Calculated properties

* Ru(0001) with 1 ML of H in fcc sites, surface Ru atom (bonded to 2 H and 9 Ru; level with the adsorbate-free surface's top heavy atom; one of 3 alike) beside reacted CH3 (turned into CH4 (with H from the slab, with no bond to the surface)), adsorbate coverage of 0.99 per nm²: r²SCAN ΔSCF on r²SCAN+rVV10 geometries (remark: other products may be lower) Ru 3d5/2 core-level binding energy (CLBE, Fermi-level reference, aligned to one measured peak) 279.74 eV, Ru 3d5/2 core-level shift with respect to the substrate line -0.25 eV, initial-state component of the Ru 3d5/2 binding energy shift with respect to the substrate line -0.18 eV, relaxation contribution to the Ru 3d5/2 chemical shift with respect to the substrate peak -0.07 eV
* Al(NMe2)3 adsorbed on bare Ir(111), non-dissociative adsorption, θ = 0.98 nm⁻²: rev-vdW-DF2 (remark: the same calculation in r2SCAN+rVV10 missed its lab check; counts from the monomer, though the vapour can be largely dimers) E_ads (negative for stable adsorption) -3.38 eV
* the reaction CH2NH2* → CH2NH* + H* on Si-terminated CoSi2(111): rev-vdW-DF2 (remark: not checked against measurements) surface reaction energy ΔE, each adsorbate in its own cell -0.36 eV
* dissociation of adsorbed CH₃C(O)CC(CH₃)O into adsorbed CH₃CCC(CH₃)O and O on the Al/Rh-terminated RhAl(110) surface: optB88-vdW//rev-vdW-DF2 (remark: not checked against measurements) surface reaction energy ΔE, each adsorbate in its own cell -0.29 eV
* amorphous In-Ga oxide (In:Ga = 1:5), Ga atom (bonded to 5 O; to 4 O without the defect; 2.60 Å from the defect) at interstitial H (charge -1; as a hydroxyl; nearest metals Ga at 2.6 Å, Ga at 2.6 Å, Ga at 2.7 Å, Ga at 2.8 Å and Ga at 2.8 Å): r²SCAN (remark: not checked against measurements; a learned potential made the glass; metals trap two of the electrons, and in HSE06 such forms are almost never as stable as charge +1; includes a lasting rearrangement of the glass; without the cell's charged background, about 0.2 eV higher per unit of positive charge; with the core hole its sign may differ) initial-state gallium 1s core-electron binding energy minus its mean value in the film without defects 0.08 eV, initial-state chemical shift of the Ga 1s XPS binding energy from the same atom's defect-free value -0.16 eV
* FE Hf₀.₅Zr₀.₅O₂(111) (Pca2_1) between (111)-oriented copper plates with no voltage across them, 6 cation planes thick, ordered alloy, fcc Cu strained to fit the film, abrupt single-domain model, polarization counted from cubic fluorite, at the interface that the polarization points away from: r²SCAN+rVV10 (remark: not checked against measurements; the electrode is strained by up to 5.7%) number of contacts per unit area between film Zr and electrode Cu atoms 15.5 per nm², d_min(Zr_film–Cu_electrode) 3.10 Å, ⟨d⟩ of Zr(film)–Cu(electrode) contacts 3.33 Å
* reaction MoOCl4(g) + 4 Zn(C2H5)2(g) → Mo(s) + 4 Zn(C2H5)Cl(g) + 7/2 C2H4(g) + CO(g) + 3 H2(g): rev-vdW-DF2 (remark: this method missed its lab check, putting depositions too far uphill) reaction energy without zero-point or thermal corrections 1.83 eV, reaction free energy ΔG(T = 200 °C, p_i = 1 bar for each gas) -3.19 eV, reaction free energy ΔG(T = 300 °C, p_i = 1 bar for each gas) -4.07 eV, reaction free energy ΔG(T = 400 °C, p_i = 1 bar for each gas) -4.95 eV
* InGaZnO4 (P2/m), Al on Ga's site next to interstitial F, Ga and Zn ordered in rows, charge 0, spin 1/2, about C1 symmetry, nucleus: O with 1 Ga at 1.87 Å and 2 Zn at 1.99 to 2.01 Å, 2.34 Å from the atom with the most spin: DD-PBE0 on HSE06 geometries Fermi contact hyperfine coupling a_iso of ¹⁷O -51.6 MHz, A_dip(¹⁷O) (A∥ = A_iso + 2A_dip) -37.8 MHz, ¹⁷O quadrupole coupling constant 3.58 MHz, integrated spin magnetization in the atom's Voronoi volume 0.223 electrons
* hydrogen-covered Si(001)-(2×1) surface, apart from the reaction site, with one carbon atom directly underneath that site, reaction SiH2Cl2(g) → SiH2Cl* + Cl* (dissociative adsorption) at the two atoms of one dimer (bare Si and bare Si), 2.36 nm² simulation cell: RPBE//r²SCAN+rVV10 (remark: not checked against measurements) adsorption energy of the reactant before it reacts (negative values mean binding) 0.15 eV, reaction energy relative to the separated reactants -1.67 eV
* F substituting for one Ru atom at a depth of 2.1 Å in Al/Ru-terminated RuAl(110), F relaxes off the site: r²SCAN+rVV10 on rescaled rev-vdW-DF2 geometries (remark: the same calculation in rev-vdW-DF2 missed its lab check on pure metals; the slab may have a lower magnetic state) F-for-Ru substitutional energy with μ(F) = E(HF, gas) − ½E(H₂, gas) and μ(Ru) = E(solid Ru) per atom 2.03 eV, segregation energy E_seg with respect to the same type of site at a depth of 4.2 Å (negative if this site is favoured) -0.54 eV
* an N dangling bond (backed by two Si) near the interface of Si4O5N2 on Si(001), 3.7 Å into the amorphous Si4O5N2 from interface 2, total charge 0, reaction: N-H → bare N + H on a nearby anion: r²SCAN + harmonic transition-state theory (remark: one path at one site in one model; only H's modes are counted; no tunnelling; not checked against measurements) forward H/D kinetic isotope effect at 125 °C 2.6, forward H/D kinetic isotope effect at 400 °C 2.0, reverse H/D kinetic isotope effect at 125 °C 2.5, reverse H/D kinetic isotope effect at 400 °C 1.9
* Al₃Zr (I4/mmm), chemical (antisite) disorder, D0₂₃-type, degree of long-range order 0.74 on a scale from 0 (random) to 1 (ordered): r²SCAN on PBEsol geometries approximate Zr share of the projected DOS at the Fermi level 74 %, approximate Al share of the projected DOS at the Fermi level 26 %
* interstitial oxygen in a monoclinic HfO₂(001) stack between Ti₃AlC(001) electrodes, interface 1, 1.9 Å from the electrode's surface plane, 7.5×10¹³ /cm²: LAK (remark: one site in one model) Bader charge transfer from defect to electrode, in electrons gained by the electrode -0.87, atoms-in-molecules (AIM) net charge on the oxygen atom -1.53 e
* initially bare amorphous HfO2, after replacing 5.0 O per nm² by 2 F each, reaction O(surface) + F2(g) → 2 F(surface) + 1/2 O2(g), 1.20 nm² cell: RPBE//r²SCAN+rVV10 (remark: not checked against measurements; a rebuilt layer, which a real surface needn't reach; one patch of a glass that a learned potential made) mean energy change of the reaction on going from zero to this coverage -4.68 eV
* HCl adsorbed on OH-terminated amorphous Ta₂O₅ (4.7 OH nm⁻²), coverage 0.79 per nm², reacted: split into Cl (on Ta) and H (on O), 1 Cl-H bond opened: ωB97M-V//r²SCAN+rVV10 (remark: not checked against measurements; one small patch, and a learned potential made the glass; the surface is metastable, as it has a lower form; other products may be lower) adsorption energy with surface reaction, referenced to the gas-phase molecule (exothermic negative) -1.36 eV
* dissociation of adsorbed AlClI₃ into adsorbed AlI₃ and Cl on the Al/Co-terminated CoAl(110) surface: harmonic transition-state theory on optB88-vdW//rev-vdW-DF2 (remark: the same calculation in rev-vdW-DF2 missed its lab check on barriers; an adsorbate has partly split; a lower path, on which other bonds change too, may exist; the saddle is mainly another motion than the bond's breaking) log10 of the reverse rate constant in s⁻¹ at 300 °C, per site at unit coverages -0.3
* beta-Si₃N₄, P-B pair (P_{Si}–B_{Si}), charge 0, atom: B with 4 N at 1.56 to 1.77 Å, part of the defect: r²SCAN ΔSCF (remark: such values missed their lab check, which had only other elements) B 1s core-level binding energy shift relative to substitutional B on the Si site in charge state -1 0.78 eV, initial-state B 1s binding-energy shift with respect to the B_Si defect with charge -1 0.81 eV, B 1s XPS shift due to final-state effects (referenced to boron substituting for silicon in the -1 charge state) -0.03 eV
* bare W(110), reaction ZrCl4 → ZrCl3* + Cl* at a full inhibitor layer of (dimethylamino)trimethylsilane (bound by SiMe3(NMe2) → SiC5H14N* + ½ H2; 2.0 per nm²), 1.48 nm² cell: r²SCAN+rVV10 (remark: not checked against measurements; a higher saddle may lie on the way; an unconfirmed saddle; the inhibitors move aside, over an unknown barrier) TS energy relative to separated reactants -1.53 eV, reaction barrier from the adsorbed state 0.24 eV
* surface reaction AlH₂Cl* → AlHCl* + H* on the Al-terminated γ-TiAl(110) surface: rev-vdW-DF2 (remark: this method puts whole depositions too far uphill; a bond is so stretched that an adsorbate may be little more than its pieces) surface reaction energy ΔE, each adsorbate in its own cell -0.27 eV
* gaseous TiClI⁻, quartet, anion of: chloroiodotitanium: B2GP-PLYP-D3(BJ)//ωB97X-D3(BJ) (remark: a ground state's spin is unsure) electronic energy of the doublet relative to the quartet 0.18 eV
* gas-phase reaction Zr(allyl)Cl3 → ZrCl3 + allyl: PBE0-D3(BJ) shortest Zr-C distance to the leaving ligand in the reactant 2.389 Å, maximum Zr-C distance to the leaving ligand in the reactant 2.470 Å, cumulative Wiberg-Mayer bond order of the leaving ligand to the remaining fragment 1.13, Σq_Bader over the atoms of the leaving ligand, reactant state -0.40 e, D_e to unrelaxed fragments 324 kJ mol⁻¹
* amorphous HfO2 on amorphous InGaZn4O7, Zn atom (bonded to 4 O at 1.90 to 2.04 Å; 2.5 Å from the defect's centre; 2.0 Å into the amorphous InGaZn4O7 from the interface) at an O vacancy with added 2 H (charge +2; 0.1 Å into the amorphous InGaZn4O7 from the interface) in a stack: HSE (remark: one small model of the interface; includes a wider rearrangement of the stack) ground-state IAO charge of Zn 1.49 e
* HfZrO4 (P-1), N on O's site, an ordered alloy, on the 2i site with 1 Hf + 2 Zr + 1 O neighbours at a mean 2.20 Å: r²SCAN unpaired electron count at charge +5 0.0, unpaired electron count at charge +4 1, unpaired electron count at charge +2 1, unpaired electron count at charge 0 1, unpaired electron count at charge -1 0.0, local magnetic moment on the N atom in charge state +4, within its PAW sphere 0.51 μ_B
* amorphous SiO2 with 4.1 OH per nm², reaction [CHO2]* + Ru(tmm)(CO)3 → [CHO2]Ru(tmm)(CO)2* + CO (Ru(tmm)(CO)3 = tricarbonyl(trimethylenemethane)ruthenium) at a full inhibitor layer of HCOOH (bound by HCOOH + OH* → CHO2* + H2O; 4.1 per nm²), 1.45 nm² cell: ωB97M-V//r²SCAN+rVV10 (remark: not checked against measurements; one patch of a glass that a learned potential made; the separated products may be too high; the slab has a lower form) reaction energy between isolated reactants and isolated products 0.96 eV
* gas-phase reaction Sn(iPr)(NMe2)3 + NH3 → Sn(NH2)(NMe2)3 + C3H8: transition-state theory on PBE0-D3(BJ) (remark: not checked against measurements; the barrier from the reactants' complex may be much higher) log10 of the pseudo-first-order rate coefficient (s⁻¹) at 200 °C under 100 Pa of the co-reactant -15.3, log10 of the pseudo-first-order rate coefficient (s⁻¹) at 300 °C under 100 Pa of the co-reactant -12.1, log10 of the pseudo-first-order rate coefficient (s⁻¹) at 400 °C under 100 Pa of the co-reactant -9.9
* missing oxygen atom in amorphous In-Ga-Zn oxide with In, Ga and Zn in the atomic ratio 1:3:2, 168-atom model no. 4, E_F = E_CBM, chemical potential from ½O₂: HSE (remark: a learned potential made the glass; not checked against measurements; corrected for the glass's own relaxation) formation energy at the most stable site in charge state +2 2.54 eV, formation energy at the most stable site in charge state 0 2.27 eV
* trimethyl(pyrrolidino)silane adsorbed on hydroxylated α-Al2O3(0001), with 15.3 bridging OH per nm², non-dissociative adsorption, θ = 0.73 nm⁻²: rev-vdW-DF2//r²SCAN+rVV10 (remark: not checked against measurements) E_ads (negative for stable adsorption) -0.79 eV
* the gas-phase dissociative ionization e⁻ + SiH3(hfac) → SiH3⁺ + hfac + 2 e⁻, hfac: hexafluoroacetylacetonato: B2GP-PLYP-D3(BJ)//ωB97X-D3(BJ) (remark: not checked against measurements) thermodynamic threshold energy at 0 K 12.30 eV
* Si(110) slab with H atoms on the remaining surface sites, band of the Si-H stretch of SiH2 bonded to Ge and Si (2 modes per cell) at the reacting site after the step Si2H6(g) → Si2H5* + H* (at two bonded surface atoms (bare Ge and bare Ge)), slab model with a cell area of 1.3 nm²: GGA-PBEsol (remark: not checked against measurements; the product may have lower forms) integrated IR absorption intensity per cell, polarised along the surface normal 6.6 km/mol
* single B atom adsorbed on a suspended 2H-MoS₂ monolayer: rev-vdW-DF2 (remark: the same atoms are lower as another defect; such values missed their lab check) E(1+/0) - E_VBM 0.92 eV, donor ionization energy (1+/0) 0.80 eV, ε(+1/0) vs. vacuum -5.24 eV, acceptor ionization energy (0/1−) 1.84 eV, E_CBM - E(0/1−) -0.11 eV, ε(0/-1) vs. vacuum -4.32 eV
* hafnon (HfSiO₄), B atom occupying an O lattice site: HSE r_min(B–O), charge state q = +1 1.59 Å, magnitude of the B displacement from its lattice site for defect charge +1 1.27 Å, r_min(B–Si), charge state q = -1 1.83 Å, magnitude of the B displacement from its lattice site for defect charge -1 0.17 Å, r_min(B–Si), charge state q = -2 1.82 Å, magnitude of the B displacement from its lattice site for defect charge -2 0.36 Å
* Mo₂N (I4₁/amd), freestanding nanowire (growth direction [100], diameter 0.46 nm), 6 atoms per unit cell, composition Mo₄N₂, T = 300 K, transport along the wire axis: PBEsol on rescaled r²SCAN geometries (remark: not checked against measurements; run without spin, though it may be magnetic) ballistic conductance G_b 2.21 G₀, ballistic conductance per unit cross-sectional area 1.03 ×10¹⁵ S/m², per-area ballistic conductance ratio (G/A)/(G/A)_bulk 1.08, conductivity relative to bulk at the same constant relaxation time 1.11